We ran PBE+D3(BJ) on brucite MgH2O2 (space group P-3m1) (+1% biaxial strain in the (0001) plane) and found that its bulk modulus K is 54 GPa. Experimentally, unstrained MgH2O2 (brucite, P-3m1) has a bulk modulus of 41.5 GPa (298 K).